Formula	Space group	Case	experiment	Theory	Remark	Result
Si2GeSn	Fmm2	uniaxially strained by +1.5% along [001]	-	optB88-vdW	-	strain energy 1.472 meV atom⁻¹; uniaxial stress σ (positive in tension) 1.220 GPa
ScNa2O6I	R-3	-	-	rVV10	-	formation energy from the elements -1.8 eV atom⁻¹
La4Zn4Ge2InSn	Imm2	-	-	MACE-MPA-0 (machine-learned potential)	-	max. Γ phonon freq. (computed cell) 215.7 cm⁻¹
SnSi3	P-4m2	at 0.5 GPa	-	DFT-r2SCAN	without LO-TO splitting	highest phonon wavenumber at q = 0 (without LO–TO splitting) 462 cm⁻¹
MgSiO3 ilmenite	-	sheared by +2.25% between the [11-20] and [0001] axes	unstrained MgSiO3 (enstatite, Pbca): band gap = 8.8 eV (300 K, normal-incidence specular reflectance)	DD-RSH-CAM	-	theoretical energy gap 10.4 eV
Au2MgBa	R-3m	-	-	HSE03	-	bulk elastic modulus 43 GPa
In3Zr6CAs2	Cm	-	-	DFT-HSE06	-	formation energy from the elements -0.8 eV atom⁻¹
Eu6STe5	C2/m	-	-	MACE-MPA-0 (machine-learned potential)	-	arithmetic mean of the Voigt and Reuss shear moduli 25.26 GPa; VRH Young's modulus 62.58 GPa; Poisson's ratio νH in the Hill approximation 0.238; polycrystalline longitudinal sound velocity 3.337 km s⁻¹; speed of sound (shear waves, polycrystal) 1.955 km s⁻¹; Debye temperature (elastic) 201.0 K
AlBN2	R3m	at 6 GPa	-	HSE06+BSE	-	RI at 589 nm (incl. excitons) 2.224
Ti5Si	R32	-	-	optB88-vdW	-	V/N 16 Å^3/atom
Ga2CuHf	P4/mmm	-	-	DFT-r2SCAN	-	phonon resistivity ρph perpendicular to c at T = 300 K 15.77 μΩ-cm; 300 K lattice-scattering resistivity along c 12.03 μΩ-cm; electron-phonon interaction constant lambda 0.328; electronic mean free path ℓ at 300 K 11.05 nm
GaAgSc2	P4/mmm	-	-	DFT-PBEsol	without LO-TO splitting	highest phonon wavenumber at q = 0 (without LO–TO splitting) 241 cm⁻¹
PbZnAg2Se4	I-4	-	-	DFT-r2SCAN	-	V/N 27 Å^3/atom
Ir4YSr	F-43m	lattice parameters set to CaYIr4 values	-	rVV10	-	mean density of states in a window of roughly ±0.2 eV centred on EF 0.942 states/eV per atom
TaMo4CN4	P3m1	-	-	DFT-r2SCAN	-	formation energy from the elements -0.6 eV atom⁻¹
SnRbAs	R3m	-	-	PET-MAD-S 1.6 (machine-learned potential)	-	bulk elastic modulus 29 GPa